Calculated properties

crystal; space group; method; result
trigonal ordered Sn0.25Ge0.75O2; P3m1; PBE0@PBE; calculated lowest direct bandgap 4.571 eV
orthorhombic CoPdF4; Cmmm; SevenNet-l3i5 (machine-learned potential); bulk modulus K 112 GPa